Calculated properties

With HSE, we obtain for Cu<sub>Zr</sub> in monoclinic ZrO<sub>2</sub> [No. 14] (charge 0, spin 1/2, about C1 symmetry, nucleus: Zr with 7 O at 2.08 to 2.18 Å, 2.08 Å from the atom with the most spin) (remark: hardly checked against measurements for such a metal; the isotropic part is numerically unsure by about 3 MHz; the isotropic part lacks core polarization) a principal ⁹¹Zr hyperfine value (smallest in size) of 12.9 MHz, a principal ⁹¹Zr hyperfine value (middle in size) of 13.9 MHz and a principal ⁹¹Zr hyperfine value (largest in size) of 14.7 MHz.